First-principles data

Q: What does PBEsol give for the (010) 180° domain wall in orthorhombic Pca21 HfO2 (same tetragonal pattern in both domains, no polar-layer offset, +3% strain along a and 0% along b, both perpendicular to the polarization) (remark: not checked against measurements; the functionals may have ended in unlike forms of the wall)?
A: The domain wall formation energy (DWE) is 298.7 mJ/m².

Q: What does r2SCAN+rVV10 give for the (100) 180° domain wall in orthorhombic Pca21 Hf0.5Zr0.5O2 (with the tetragonal pattern kept and the polar layers shifted by half a cell, cations ordered in planes that alternate along a) (remark: not checked against measurements; the functionals may have ended in unlike forms of the wall)?
A: The domain wall formation energy (DWE) is 435.5 mJ/m².